formula & space group & system & theory & calculated Eg [eV] \\
\hline
orthorhombic MgAuAg3 & Cmcm & (110) surface plane, 7.9 Å film & PBEsol+D3(BJ) & 0.0 \\